Calculated properties

Compound, Symmetry, System, Theory, Result
CCu3Se, "Amm2, orthorhombic", +0.8% uniaxial strain along [010], GGA-PBE, longest distance from Cu to its first shell of neighbours 2.065 Å; mean transverse strain -0.332 %
CuInO4Sn, "Pmc21, orthorhombic", at 10 GPa, r²SCAN, longest distance from Cu to its first shell of neighbours 2.243 Å; change in volume -6.470 %
AgCuS, Pnma, +0.5% uniaxial strain along [010], GGA-PBE, longest distance from Cu to its first shell of neighbours 2.339 Å; mean transverse strain -0.193 %
MoNiCuAl, Pmmm, -, GGA-PBEsol, longest distance from Cu to its first shell of neighbours 2.650 Å
Cu6SbSn, "Pmm2, orthorhombic", +3% uniaxial strain along [001], GGA-PBE, longest distance from Cu to its first shell of neighbours 3.209 Å; mean transverse strain -0.899 %
CuMnO2, "P-1, triclinic", -, GGA-PBE, longest distance from Cu to its first shell of neighbours 1.848 Å
CuMg6Sn, "Amm2, orthorhombic", +2% biaxial strain in the (001) plane, GGA-PBE, longest distance from Cu to its first shell of neighbours 3.472 Å; strain normal to the (001) plane -2.416 %
Al3Cu2Rh, "Fmm2, orthorhombic", -, r²SCAN, longest distance from Cu to its first shell of neighbours 2.697 Å